DFT results

We ran r2SCAN+rVV10 on tetragonal Sr₃SiO₅(110) covered by chalcopyrite CuBS₂(101) and found that its work of separation W_sep is 0.971 J/m^2, its shortest distance across the interface is 1.30 Å and its interface dipole is 2.08 eV.
When tetragonal TeO₂(110) covered by cubic SrCl₂(110) is calculated with r2SCAN+rVV10, the work of separation W_sep is 0.406 J/m^2, the shortest distance across the interface is 2.34 Å and the interface dipole is 0.625 eV.
When orthorhombic InGaN₂(010) [wurtzite (10-10)] covered by cubic LuMg(100) is calculated with r2SCAN+rVV10 (remark: this method failed a lab check: work of separation), the work of separation W_sep is 3.03 J/m^2.
We ran r2SCAN+rVV10 on tetragonal ZrSiSe(001) covered by hexagonal Mg(0001) and found that its work of separation W_sep is 0.693 J/m^2, its shortest distance across the interface is 2.58 Å and its CPD is -1.04 eV.
We ran r2SCAN+rVV10 on M-LiTa₃O₈(010) covered by scheelite-type ZrGeO₄(001) and found that its work of separation W_sep is 2.08 J/m^2, its shortest distance across the interface is 2.14 Å and its interface dipole is -0.369 eV.
When L12 Ni₃Si(110) covered by bcc Li(110), fit 3 is calculated with r2SCAN+rVV10, the work of separation W_sep is 2.59 J/m^2, the shortest distance across the interface is 2.45 Å and the CPD is -1.16 eV.
When orthorhombic CaTi₂O₄(001) covered by body-centered tetragonal In(110) is calculated with r2SCAN+rVV10, the work of separation W_sep is 1.27 J/m^2, the shortest distance across the interface is 3.17 Å and the CPD is 1.42 eV.
When Im-3m Li(110) on Pm-3m Ti3AlN(110), fit 4 is calculated with r2SCAN+rVV10, the work of separation W_sep is 2.14 J/m^2, the shortest distance across the interface is 1.95 Å and the CPD is -0.512 eV.
When a film of Bi(0001) on TiO2-terminated cubic perovskite-type BaTiO₃(001) is calculated with r2SCAN+rVV10 (remark: this method failed a lab check: a work of adhesion's change between two substrates), the work of separation W_sep is 0.460 J/m^2, the work of adhesion (capped at twice the metal surface energy) is 0.461 J/m^2 and the equilibrium contact angle is 61.1 degrees.
We ran r2SCAN+rVV10 on cubic CdSe(100) covered by tetragonal LaCuOS(001) and found that its work of separation W_sep is 0.971 J/m^2, its shortest distance across the interface is 2.43 Å and its interface dipole is -0.262 eV.
We ran r2SCAN+rVV10 on δ-NbN(100) covered by cubic FeCo(110) and found that its work of separation W_sep is 2.70 J/m^2, its shortest distance across the interface is 2.22 Å and its CPD is 1.81 eV.
When P-3m1 HfS2(0001) on I-42d AgAlS2(110) is calculated with r2SCAN+rVV10, the work of separation W_sep is 0.205 J/m^2, the shortest distance across the interface is 3.33 Å and the interface dipole is -0.0145 eV.
When cubic SrCl₂(111) covered by hexagonal Nb₂GaC(0001) is calculated with r2SCAN+rVV10 (remark: this method failed a lab check: work of separation), the work of separation W_sep is 0.935 J/m^2.
We ran r2SCAN+rVV10 on cubic InP(110) covered by tetragonal AgGaS₂(101), fit 2 and found that its work of separation W_sep is 0.936 J/m^2, its shortest distance across the interface is 2.36 Å and its interface dipole is 0.344 eV.
We ran r2SCAN+rVV10 on tetragonal Ca₄Sb₂O(001) covered by fcc Pt(111) (remark: this method failed a lab check: work of separation) and found that its work of separation W_sep is 2.16 J/m^2.
We ran r2SCAN+rVV10 on Fm-3m PbSe(100) on Fm-3m HfO2(111) and found that its work of separation W_sep is 0.494 J/m^2, its shortest distance across the interface is 2.62 Å and its interface dipole is -0.599 eV.